DFT results

Calculations on the product-side complex on the gas-phase ligand-exchange pathway from In(C2H5)F2 + Zn(C2H5)2 to In(C2H5)2F + Zn(C2H5)F (multiplicity = 1) with ωB97X-D3(BJ) yield a distance between the In and F atoms whose bond is broken in the reaction of 2.17 Å, a bond order (Mayer) of the In–F bond broken on going from reactants to products of 0.30, a distance between the Zn and C atoms whose bond is broken in the reaction of 4.22 Å, a bond order (Mayer) of the Zn–C bond broken on going from reactants to products of 0.00, a d(In–C) for the bond formed by the reaction of 2.13 Å and a MBO(In–C) for the bond formed during the reaction of 1.02.
Calculations on the transition state of the gas-phase ligand exchange Rh(EtCp)(cod) + Al(CH3)3 → Rh(CH3)(cod) + Al(EtCp)(CH3)2 (singlet path, step 1 of 2; cod: 1,5-cyclooctadiene) with ωB97X-D3(BJ) yield an imaginary frequency ν‡ (absolute value) of 114 cm^-1 and a sum of Hirshfeld atomic charges Σq over the fragment from reactant 1 of 0.28 e.
With r²SCAN, we obtain for an O atom (bonded to 2 In and 1 Ga; to 2 In and 2 Ga without the defect; 2.67 Å from the defect) at interstitial H (charge +1; as a hydroxyl; nearest metals Ga at 2.4 Å, In at 2.6 Å, In at 2.7 Å, In at 2.9 Å and Ga at 3.1 Å) in amorphous indium-gallium oxide (1:2 In:Ga) (remark: not checked against measurements; a learned potential made the glass; without the cell's charged background, about 0.2 eV higher per unit of positive charge; with the core hole its sign may differ) an initial-state chemical shift of the O 1s binding energy from its mean in the defect-free film of -0.07 eV and an initial-state chemical shift of the O 1s XPS binding energy from the same atom's defect-free value of -0.06 eV.
With LAK on r2SCAN geometries, we obtain for an O atom (bonded to 4 In; 2.98 Å from the defect) at an O vacancy holding one H (charge -1; as H on metal; the missing O was bonded to 2 In and 1 Zn; nearest metals In at 1.8 Å, In at 1.9 Å, Zn at 2.2 Å, Ga at 3.3 Å and Zn at 3.5 Å) in a-InGaZnO4 obtained at a quenching rate of 3 K ps⁻¹ (remark: such values missed their lab check; a learned potential made the glass; it may ionize in a larger cell; metals trap two of the electrons, and in HSE06 such forms are almost never as stable as charge +1) a ¹⁷O quadrupolar coupling constant C_Q of 2.82 MHz.
Calculations on a C atom (in C8H24N4Ta; bonded to 3 H and N; one of 8 alike) of reacted Ta(NMe2)5 (split into C8H24N4Ta (on Ni and Si) and C2H6N (on Ni and Si)) on bare NiSi(010), in the setting Pnma, whose b is the shortest axis (coverage 0.44 per nm²) with r2SCAN+rVV10 (remark: the thin slab distorts; the surface is metastable, as it has a lower form; other products may be lower) yield a minimum C–H bond length of 1.09 Å, a d_max(C–H) of 1.10 Å, a C-N bond distance of 1.46 Å and a height relative to the topmost heavy atom of the surface before adsorption of 5.4 Å.
Calculations on a free-standing (011) slab of nonpolar orthorhombic (Pbcn) Hf0.5Zr0.5O2 with 8 cation layers (hkl relative to a 4.9 Å × 5.7 Å × 5.2 Å cell, alternating Hf and Zr cation planes, each surface covered with 3 H2O per 38 Å² cell) with one-shot HSE06 on r2SCAN+rVV10 orbitals and geometries (remark: not checked against measurements; sensitive to the arrangement of H; the k-mesh can miss a band edge) yield a χ (from bulk CBM, face with higher E_vac) of 1.09 eV and an EA (bulk band edge, lower-vacuum-level surface) of 0.84 eV.
Calculations on a ferroelectric Pca2_1 Hf0.5Zr0.5O2(001) film sandwiched between Ti-terminated TiN(111) electrodes under short-circuit conditions (8 cation planes thick, ordered alloy, rock-salt TiN strained to fit the film, abrupt single-domain model, polarization counted from cubic fluorite, with Ta in place of all the outermost cations and 1/2 O added for each outermost cation at its top interface, polarized toward the top interface) with RPBE on r2SCAN+rVV10 geometries (remark: not checked against measurements) yield a normal component of the electric field within the film (negative if directed against the polarisation) of 1.2 MV/cm.
With PBEsol ΔSCF on r2SCAN geometries, we obtain for the vacancy–vacancy complex (Vac_Zn–Vac_S) in zincblende ZnS (charge 0, atom: Zn with 3 S at 2.24 to 2.27 Å, 2.9 Å from the defect) (remark: such values missed their lab check, which had only other elements) a Zn 2p core-electron binding energy shift (ΔCEBE) relative to the pristine lattice of 0.70 eV.
With ωB97X-D3(BJ), we obtain for the reactant complex of the gas-phase ligand exchange TaCp(CO)4 + Al(CH3)3 → Ta(CH3)(CO)4 + Al(CH3)2Cp (multiplicity = 1) a d(Al–C) for the bond formed by the reaction of 4.53 Å and a MBO(Al–C) for the bond formed during the reaction of 0.00.
Calculations on the reaction B-O + H2 → B-H + H-O of one molecule with one B-O bond in borosilicate glass with four B to 15 Si (modelled as Si30B8O72) (at one 1.37 Å bond picked as typical, with the attacked B bonded to 3 O, and the leaving O to 1 B and 1 Si at an angle of 118° to the bond) with r2SCAN+rVV10 (remark: the glass is a bond-switching model) yield a ZPE correction to the energy of the reactant complex (relative to the isolated molecule and pristine glass) of 0.14 eV.
Calculations on Si migration by the vacancy mechanism in MoC (space group P-6m2) (on Mo's site, paired with a vacancy of Mo, rich limits set by the pure elements or spontaneous vacancies, ignoring other compounds) with r²SCAN (remark: this method missed its lab check; diffusion in real samples may be far faster) yield an activation energy of diffusion with equilibrium vacancies, Mo-rich of 7.89 eV and an activation energy of diffusion with equilibrium vacancies, C-rich of 7.46 eV.
Calculations on an O atom (bonded to 1 Si at 1.62 Å and 1 Hf at 1.96 Å with an angle of 141°; 3.8 Å from the defect's centre; 0.7 Å into the amorphous SiO2 from the interface) at interstitial O (charge -2; 1.1 Å into the amorphous HfO2 from the interface) in a stack of bilayer of a-HfO2 on top of a-SiO2 with HSE06 ΔSCF (remark: atoms' shifts narrowly missed their lab check; one small model of the interface) yield an O 1s BE shift vs. the same atom without the defect of -0.61 eV.
Calculations on vanadium incorporated on the cadmium sublattice in zincblende CdS with r2SCAN with HSE06 band edges (remark: less sure for a partly filled d or f shell; this method missed its lab check) yield a charge-state transition level (+1/0) referenced to the VBM of 1.93 eV and a charge-state transition level (+1/0) under the CBM of 0.18 eV.
With harmonic transition-state theory on RPBE//rev-vdW-DF2, we obtain for the splitting of the cyclic adsorbate CH(O)CHCHCHCHCH into adsorbed C6H6 and one oxygen adatom on the (100) face of rhodium a log10 kf(200 °C) in s⁻¹ of 9.6, a log10 kf(300 °C) in s⁻¹ of 10.2, a log10 kf(400 °C) in s⁻¹ of 10.7 and a log10 of the reverse rate coefficient in s⁻¹ per surface site at 300 °C, for unit coverages of the reacting species of -1.4.
Calculations on Re on In's site in zinc-blende InSb (space group F-43m) (in the growth that favours it most, with chemical potentials relative to the elements of 0 eV for Re and -0.41 eV for In) with r2SCAN+rVV10 with HSE06 band edges (remark: an unsure finite-size correction; not checked against measurements) yield a formation energy at the VBM for charge state +1 of 3.06 eV, a formation energy at the VBM for charge state 0 of 3.20 eV, a formation energy at the VBM for charge state -1 of 4.03 eV and a defect formation energy at mid-gap of 3.20 eV.
Calculations on a Si atom (in SiH2; bonded to 2 H, and to 3 Cu of the surface) of the adsorbed product of the step SiH2Cl* → SiH2* + Cl* (earlier: SiH2Cl2 dissociates at its bond to Cl) on clean Cu(111) surface (areal coverage of 1.14 per square nanometer) with PBEsol ΔSCF on r2SCAN+rVV10 geometries (remark: not checked against measurements; the product may have lower forms) yield an EB(Si 2p3/2) + Φ(adsorbate-free surface) − EB(Si 2p3/2, Si bonded to 2 H and 2 Cl in SiH2Cl2 gas) of -4.55 eV.
Calculations on Sc on Hf's site next to Si on Hf's site in monoclinic HfO2 (space group P21/c) (charge -2, spin 1/2, about C1 symmetry, nucleus: O with 1 Si at 1.66 Å, 1 Hf at 2.07 Å and 1 Sc at 2.19 Å, 1.66 Å from the atom with the most spin) with r2SCAN on HSE06 geometries yield a ¹⁷O quadrupole coupling constant of -2.94 MHz and a Voronoi spin population of the atom of 0.054 electrons.
With HSE06, we obtain for Pd on Al's site in wurtzite AlN (space group P63mc) (net spin 3 μB at charge 0 and 2 μB at charge -1) (remark: such energies were too low in their lab check) a vertical PL energy, conduction band electron captured by the defect at q = 0 of 2.51 eV, a vertical optical ionization energy, electron to the conduction band, initial charge state -1 of 3.66 eV, a vertical photoluminescence energy for hole capture at charge -1 of 1.94 eV and a vertical optical ionization energy, hole to the valence band, initial charge state 0 of 3.08 eV.
With HSE06, we obtain for iron incorporated on the silicon sublattice (Fe_Si) in zincblende SiC (3C, charge +1, S = 1/2, approx. D2d symmetry) (remark: the ground state is unsure; may be spin-contaminated) a total spin population on the C atoms of -0.79 electrons, a total spin population on the Fe atoms of 1.74 electrons and a total spin population on the Si atoms of 0.05 electrons.
Calculations on an O atom (bonded to 2 In, 1 Ga and 1 Zn; to 2 In and 1 Ga without the defect; 2.63 Å from the defect) at interstitial H (charge -1; as a hydroxyl; nearest metals Ga at 2.4 Å, Zn at 2.5 Å, Ga at 2.8 Å, In at 2.8 Å and Zn at 3.0 Å) in amorphous In-Ga-Zn oxide (In:Ga:Zn = 1:4:1) with r²SCAN (remark: not checked against measurements; a learned potential made the glass; metals trap two of the electrons, and in HSE06 such forms are almost never as stable as charge +1; without the cell's charged background, about 0.2 eV higher per unit of positive charge; with the core hole its sign may differ) yield an initial-state chemical shift of the O 1s binding energy from its mean in the defect-free film of -0.56 eV and an initial-state chemical shift of the O 1s XPS binding energy from the same atom's defect-free value of -0.01 eV.
With RPBE, we obtain for a single W adatom on Mo(110) with Cu in a quarter of its top layer (remark: not checked against measurements; the added element's arrangement is assumed) a lowest hopping diffusion barrier of 1.170 eV and an activation energy for adatom exchange with a surface atom of 0.999 eV.
Calculations on iodine incorporated on the antimony sublattice (I_Sb) in ordered Ga0.5Al0.5Sb (space group P-4m2) (ordered alloy) with r2SCAN+rVV10 with HSE06 band edges (remark: a further charge may be stable) yield a maximum stable charge state of 2 e and a lowest stable net charge of 0.00 e.
Calculations on the aqueous cleavage of the Si-N bond of SiH(OH)2-NHSiH3 (a cluster model of silicon nitride) by H3PO4 with H3O⁺ (3 further explicit waters, etchant at 1 mol/L, its parts already together, associative path) with PBE0-D3(BJ)/SMD//B3LYP-D4 (remark: this method missed its lab check) yield a relative Gibbs energy of the pre-reactive complex (25 °C, separated reactants as zero) of 12.8 kJ mol⁻¹, a ΔG‡(TS1) vs. separated reactants (Si–O formation + H transfer, 25 °C) of 18.7 kJ mol⁻¹, a relative Gibbs energy of the intermediate adduct (25 °C, separated reactants taken as zero) of 1.2 kJ mol⁻¹, a G_rel(TS2) at 25 °C (Si–N bond rupture, isolated reactants = 0) of 10.1 kJ mol⁻¹ and a relative free energy of the product complex (PC) at 25 °C, with the sum of the isolated reactants set to zero of -51.8 kJ mol⁻¹.
With r2SCAN+rVV10, we obtain for the reaction Me* + H* → CH4 (ligand's removal by adsorbed hydrogen; following CH4 → Me* + H*) on Pt(111) clean surface (periodic surface cell, 1.07 nm²) (remark: not checked against measurements; its electronic state is in doubt) an overall reaction energy, products separated of 0.44 eV, a reaction energy to the adsorbed products, before desorption of 0.23 eV and an energy cost of desorbing the gaseous product from the surface of 0.21 eV.